| compound | case | functional | remark | result |
|---|---|---|---|---|
| clean W(110) | reaction ZrCp(NMe2)3 → C11H22N3Zr* + H* (by C-H scission; ZrCp(NMe2)3 = (cyclopentadienyl)tris(dimethylamido)zirconium), 1.13 nm² cell | r2SCAN+rVV10 | not checked against measurements | adsorbed-product state energy with respect to the isolated reactants -4.64 eV |
| SiH2F2(ads) → SiHF2(ads) + H(ads) on Si-terminated PtSi(011) (axes b < a < c) | - | rev-vdW-DF2 | not checked against measurements | ΔrE for separately adsorbed species -1.23 eV |
| porous organosilicate glass (SiCOH) with two methyl groups to three Si (modelled as Si27C18O45H54) | reaction Si-CH3 + H2O → Si-OH + CH4 of one molecule with one Si-CH3 bond, at one 1.84 Å bond picked for a low product, with the attacked Si bonded to 3 O and 1 C, and the leaving C to 3 H and 1 Si at angles of 110°, 111° and 111° to the bond | r2SCAN+rVV10 | this method missed its lab check on reaction energies; the glass is a bond-switching model | reaction energy E_rxn (w.r.t. the isolated molecule and bare glass, by-product outgassed, negative if downhill) -1.29 eV |
| reaction Ti(N(CH3)2)2(NH2)Cl2* → Ti(N(CH3)2)2(NH2)Cl* + Cl* on N/Ti-terminated TiN(100) | - | optB88-vdW//rev-vdW-DF2 | this method puts whole depositions too far uphill | ΔrE for separately adsorbed species -0.13 eV |